{"compound": "the gas-phase dissociation OsF⁻ → Os⁻ + F", "method": "ωB97M-V//ωB97X-D3(BJ)", "remark": "not checked against measurements; includes a large, rough spin-orbit shift", "dissociation energy (T = 0 K) [eV]": 5.22}